Computed values

compound  space group  theory  remark  maximum zone-center phonon frequency (no LO-TO splitting) [cm^-1]
SrMgCu2Hg2  P-3m1, trigonal  r2SCAN  without LO-TO splitting  202